Simulation summary

crystal	space group	theory	remark	result
CrPt2Cu	I4/mmm	DFT-r2SCAN	-	average Bader volume of Cr 9.6 Å3; average Bader volume of Pt 17.8 Å3; average Bader volume of Cu 10.6 Å3
Cs₃NaPb₂F₉	P3̄m1, #164	DFT-r2SCAN	-	ratio of absorption cross-section to particle volume for a small sphere suspended in water at wavelengths of 400 to 700 nm 2.6 μm²/μm³; ratio of absorption cross-section to particle volume for a small sphere suspended in water at wavelengths of 700 to 1350 nm 5.5 μm²/μm³
Sc₂Rh₅B₂Sb	P4/mbm, #127	DFT-r2SCAN	-	size of the B NMR quadrupolar coupling C_Q 0.557 MHz; highest ν_NQR(B) 0.284 MHz; zz component of the Sb electric-field-gradient tensor in its principal axis system 8.38 ×10²¹ V/m²; η_Q(Sb) 0.00; size of the Sb NMR quadrupolar coupling C_Q 110 MHz; highest ν_NQR(Sb) 33.0 MHz
Pd₄AgSn	C2/m, #12	DFT-r2SCAN	-	C11 209 GPa; C12 152 GPa; C13 112 GPa; C22 187 GPa; C23 142 GPa; C33 194 GPa
Hf₆FeBi₂	P6̄2m, #189	DFT-r2SCAN	-	electron occupation of the 5d subshell per hafnium atom 3.1; centre of gravity of the occupied Hf 5d states with respect to the Fermi energy -1.93 eV; electron occupation of the 3d subshell per iron atom 6.8; centre of gravity of the occupied Fe 3d states with respect to the Fermi energy -2.27 eV; electron occupation of the 6s subshell per bismuth atom 1.5; centre of gravity of the occupied Bi 6s states with respect to the Fermi energy -12.12 eV
W₄Rh₅Cu	Pmmm, #47	DFT-r2SCAN	-	reflectivity (450 nm) 62 %; reflectivity (550 nm) 62 %; reflectivity (633 nm) 63 %; reflectivity (650 nm) 63 %
NbNi2B2	Cmc21	DFT-r2SCAN	metallic, and in good metals electrons carry most of the heat	Pugh's ratio B/G 1.86; longitudinal speed of sound 7.79 km/s; transverse wave speed c_T 4.36 km/s; average acoustic velocity 4.86 km/s; Debye temperature (Θ_D) 677 K; amorphous limit of the lattice thermal conductivity 2.0 W/(m·K)
In4Sb2S9	P-3c1	r2SCAN shifted to the HSE06 gap	-	n_⊥c (λ = 589 nm) 3.70; refractive index for 589 nm light polarised parallel to the c-axis 3.63
ScTiCo₂Sb₂	Pmn2₁, #31	DFT-r2SCAN	-	incompressibility 129 GPa
C₄H₆N₄O	P2₁/c, #14	r2SCAN+rVV10	-	E_above_hull 61 meV per atom; atomisation energy per atom 4.78 eV atom⁻¹; ρ 1.73 g/cm^3
V2Ni8Ir	C2/m	DFT-r2SCAN	-	volume per atom 11.2 Å^3/atom
YTiBO₅	C2/c, #15	r2SCAN shifted to the HSE06 gap	-	direct absorption onset at α = 1 μm⁻¹ 4.49 eV; calculated optical absorption onset relative to E_g 0.12 eV; direct absorption onset at α = 10 μm⁻¹ 4.81 eV; absorption coefficient at 589 nm from direct transitions 0.00 per μm; photovoltaic efficiency limit of a 0.5 μm film from direct optical transitions 0.0 %
Pd2Au2Zn5	P-1	DFT-r2SCAN	-	shear modulus G 33.1 GPa; Young's modulus of elasticity 91.5 GPa; lateral contraction ratio ν 0.38; ρ 11.6 g/cm^3; K 130 GPa; universal anisotropy 1.8
Cu2MnGaSe4	I-4	DFT-r2SCAN	metallic, and in good metals electrons carry most of the heat	Pugh's ratio B/G 3.25; longitudinal speed of sound 4.15 km/s; transverse wave speed c_T 1.94 km/s; average acoustic velocity 2.18 km/s; Debye temperature (Θ_D) 232 K; amorphous limit of the lattice thermal conductivity 0.57 W/(m·K)
beta1-V₂H	-	DFT-r2SCAN	-	plasma frequency 5.67 eV; root mean square (RMS) electron velocity on the Fermi surface 4.04 ×10⁵ m/s; figure of merit ρ_0λ 6.99 ×10⁻¹⁶ Ω m²; minimum plasma frequency 4.92 eV; largest principal plasma frequency 6.37 eV; ρ_0λ along the best axis 5.44 ×10⁻¹⁶ Ω m²
Ba₆RhN₂Br₃	C2/m, #12	r2SCAN+rVV10	-	E_above_hull 0.0 meV per atom; atomisation energy per atom 4.14 eV atom⁻¹; ρ 5.44 g/cm^3